First-principles data

1. InSbSeTe₂ (R3m), ultrathin sheet, 1 monolayer: rev-vdW-DF2 (remark: doubtful) IP 5.05 eV
2. ordered Ga₀.₅Al₀.₅P₀.₇₅As₀.₂₅ (Cm), (010) surface plane, thickness t = 3.9 Å: PBEsol IP 5.67 eV
3. Sc₂In₃AlN₆ (C2/m), (010) surface plane, thickness t = 14.4 Å: PBEsol IP 3.91 eV
4. Y3In2N5 (R-3m), (11-20) surface, 3.4 Å film: r²SCAN IP 3.62 eV
5. RbTiPBr2 (P-6m2), (11-20) surface, 8.4 Å film: PBEsol IP 4.31 eV
6. In2SeS (P21/m), sheet, 2 layers: HSE06@PBE IP 6.04 eV
7. ordered In₀.₅Ga₀.₂₅Al₀.₂₅Sb (Cm), (010) surface plane, thickness t = 6.8 Å: r²SCAN IP 4.89 eV
8. ordered Mg₀.₄Cd₀.₆Se₀.₂Te₀.₈ (Cm), (010) surface plane, thickness t = 9.2 Å: PBE IP 5.60 eV
9. ordered BiSbS₁.₅TeSe₀.₅ (Cm), ultrathin sheet, 1 monolayer: PBE+D3(BJ) (remark: doubtful) IP 5.05 eV
10. GaAlP2 (P-4m2), (100) surface, 13.4 Å film: HSE06@PBE IP 5.96 eV
11. Sb4Se3S3 (Pmn21), sheet, 1 layer: r2SCAN+D3(BJ) (remark: doubtful) IP 5.50 eV
12. Li₃Bi (P6₃/mmc), (101̄0) surface plane, thickness t = 8.3 Å: PBE IP 3.57 eV [lab value: Li3Bi (Fm-3m): ionisation energy 3.6 eV (photoemissive threshold)]
13. ordered AlP₀.₅As₀.₂₅Sb₀.₂₅ (Cm), (010) surface plane, thickness t = 4.1 Å: PBE IP 5.66 eV
14. ordered W₀.₅Mo₀.₅S₂ (C2/m), ultrathin sheet, 1 monolayer: PBE+D3(BJ) IP 5.77 eV
15. wurtzite MgTe, (101̄0) surface plane, thickness t = 15.8 Å: PBEsol IP 5.88 eV
16. rock-salt BaSe, (110) surface plane, thickness t = 13.9 Å: HSE06@PBE IP 4.47 eV [lab value: BaSe (cubic, Fm-3m): ionisation energy 4.7 eV (298 K, photoelectric threshold)]